Simulation summary

* Ga7AlAs8 (gallium aluminum arsenide) [F-43m, no. 216], strontium on the aluminum site (SrAl), atomically ordered alloy: HSE (remark: this charge state isn't settled) distance from the Sr atom to its nearest neighbour, As (charge +1) 2.82 Å, displacement of the Sr atom from the lattice site (charge +1) 1.04 Å